Simulation summary

K3As [Fm-3m], +2% biaxial strain in the (110) plane by PET-OMat-S (machine-learned potential) -> energy relative to the unstrained cell 2.348 meV/atom, mean in-plane stress, positive in tension 0.522 GPa
ordered AlP0.5As0.5 [P3m1], uniaxially strained by -2% along [0001] by DFT (PBE) -> energy relative to the unstrained cell 3.950 meV/atom, uniaxial stress, positive in tension -2.832 GPa
Hf3Zr3SiC2N3 [Cm], +1.6% equibiaxial strain in (001) by PET-OMat-S (machine-learned potential) -> energy relative to the unstrained cell 7.774 meV/atom, mean in-plane stress, positive in tension 5.650 GPa
InGaAl4P6 [C222], uniaxially strained by -0.75% along [010] by GFN1-xTB (tight binding) -> energy relative to the unstrained cell 0.239 meV/atom, uniaxial stress, positive in tension -0.451 GPa
ordered SnS0.25Se0.375Te0.375 [Pmm2], +2% biaxial strain in (010), no Poisson relaxation by SevenNet-0 (machine-learned potential) -> energy relative to the unstrained cell 5.080 meV/atom, mean in-plane stress, positive in tension 1.289 GPa
ordered W0.75Mo0.25 [P2/m], under +1.5% shear between [001] and [010] by DFT (PBEsol) -> energy relative to the unstrained cell 1.730 meV/atom, shear stress 2.256 GPa
Sc2In3AlN6 [Pm], uniaxially strained by +2% along [100] by SevenNet-l3i5 (machine-learned potential) -> energy relative to the unstrained cell 1.069 meV/atom, uniaxial stress, positive in tension 0.385 GPa
ordered Hf0.5Ti0.5O2 [P21], uniaxially strained by -0.5% along [100] by DFT (PBE) -> energy relative to the unstrained cell 0.237 meV/atom, uniaxial stress, positive in tension -1.145 GPa
ordered Ga0.5Al0.5Sb [R3m], +2.4% biaxial strain in (0001), no Poisson relaxation by PET-OMAD-S (machine-learned potential) -> energy relative to the unstrained cell 11.95 meV/atom, mean in-plane stress, positive in tension 2.667 GPa
aluminium trifluoride (AlF3) [Pm-3m], -1% equibiaxial strain in (001) by PET-MAD-S 1.6 (machine-learned potential) -> energy relative to the unstrained cell 2.580 meV/atom, mean in-plane stress, positive in tension -3.620 GPa
Ba3TiO5 [I4/mcm], -1% equibiaxial strain in (110) by rigid-ion Morse (force field) -> energy relative to the unstrained cell 1.312 meV/atom, mean in-plane stress, positive in tension -1.193 GPa
PdNi6Al [P4/mmm], -1.6% equibiaxial strain in (001) by PET-OMat-S (machine-learned potential) -> energy relative to the unstrained cell 4.101 meV/atom, mean in-plane stress, positive in tension -3.671 GPa
Pb2Zn3P2O2 [I4/mmm], uniaxial ε_[100] = -3.6%, ε_⊥ = 0 by PET-OMat-S+D3(BJ) (machine-learned potential) -> energy relative to the unstrained cell 11.27 meV/atom, uniaxial stress, positive in tension -6.323 GPa
wurtzite magnesium telluride, -1% equibiaxial strain in (11-20) by SCAN -> energy relative to the unstrained cell 1.198 meV/atom, mean in-plane stress, positive in tension -0.561 GPa
Zr3GeO8 [Immm], +2% uniaxial strain along [010], other dimensions held by PET-MAD-S 1.6 (machine-learned potential) -> energy relative to the unstrained cell 6.104 meV/atom, uniaxial stress, positive in tension 8.023 GPa
B1 indium mononitride, uniaxially strained by -0.8% along [001] by rSCAN -> energy relative to the unstrained cell 0.444 meV/atom, uniaxial stress, positive in tension -2.115 GPa
ZrTaSi4 [F222], uniaxially strained by +3% along [001] by PET-MAD-S 1.6 (machine-learned potential) -> energy relative to the unstrained cell 11.17 meV/atom, uniaxial stress, positive in tension 7.630 GPa
AgCu4NiSn2 [Amm2], -0.5% biaxial strain in the (100) plane by MACE-MPA-0 (machine-learned potential) -> energy relative to the unstrained cell 0.303 meV/atom, mean in-plane stress, positive in tension -0.656 GPa
KInS2 [R-3m], +0.75% equibiaxial strain in (0001) by MACE-MPA-0 (machine-learned potential) -> energy relative to the unstrained cell 0.883 meV/atom, mean in-plane stress, positive in tension 0.760 GPa
Ag2ZnC4N4S4 [C2/c], +1.5% uniaxial strain along [100] by PET-OMat-S (machine-learned potential) -> energy relative to the unstrained cell 0.310 meV/atom, uniaxial stress, positive in tension 0.331 GPa
Ge2TeSe [R3m], -3% biaxial strain in the (0001) plane by DFT (PBE) -> energy relative to the unstrained cell 14.01 meV/atom, mean in-plane stress, positive in tension -2.898 GPa
HfZr2N3 [P-3m1], -1% equibiaxial strain in (0001) by SevenNet-l3i5 (machine-learned potential) -> energy relative to the unstrained cell 3.105 meV/atom, mean in-plane stress, positive in tension -4.158 GPa
ordered Ti5Ge2.5Si0.5 [Amm2], +3% equibiaxial strain in (100) by PET-OMAD-S (machine-learned potential) -> energy relative to the unstrained cell 27.39 meV/atom, mean in-plane stress, positive in tension 8.955 GPa
ordered Ta0.5Nb0.5MnRu2 [R-3m], -3% biaxial strain in (0001), no Poisson relaxation by MACE-MPA-0 (machine-learned potential) -> energy relative to the unstrained cell 51.05 meV/atom, mean in-plane stress, positive in tension -19.54 GPa
WS3 [Pm-3m], -2.4% biaxial strain in the (111) plane by r2SCAN meta-GGA (remark: doubtful) -> energy relative to the unstrained cell 11.73 meV/atom
PdNi3 [P4/mmm], uniaxial ε_[110] = -3.6%, ε_⊥ = 0 by CHGNet 0.3.0 (machine-learned potential) -> energy relative to the unstrained cell 12.72 meV/atom, uniaxial stress, positive in tension -9.725 GPa
Ti3Pb [P63/mmc], +3.6% biaxial strain in the (0001) plane, other dimensions held by SevenNet-0 (machine-learned potential) -> energy relative to the unstrained cell 27.52 meV/atom, mean in-plane stress, positive in tension 5.820 GPa
wurtzite gallium mononitride [P63mc], uniaxially strained by +1.5% along [11-20] by vdW-DF-cx -> energy relative to the unstrained cell 2.164 meV/atom, uniaxial stress, positive in tension 3.801 GPa
CdHgCl2Br2 [P21/m], +1.6% uniaxial strain along [010], other dimensions held by PBE+D3(BJ) -> energy relative to the unstrained cell 0.624 meV/atom, uniaxial stress, positive in tension 0.620 GPa
ordered GaTe0.25Se0.5S0.25 [P3m1], -3% equibiaxial strain in (0001) by PET-MAD-S 1.6+D3(BJ) (machine-learned potential) -> energy relative to the unstrained cell 17.39 meV/atom, mean in-plane stress, positive in tension -3.865 GPa
ordered Sn0.5Ge0.5Se0.5Te0.5, freestanding sheet, uniaxial strain of +0.8% parallel to the shortest primitive vector by DFT-LDA -> energy relative to the unstrained cell 0.267 meV/atom, uniaxial stress, positive in tension 0.477 N/m
ordered WSe1.25Te0.75 [Cm], +1.6% equibiaxial strain in (100) by SevenNet-0+D3(BJ) (machine-learned potential) -> energy relative to the unstrained cell 6.201 meV/atom, mean in-plane stress, positive in tension 2.782 GPa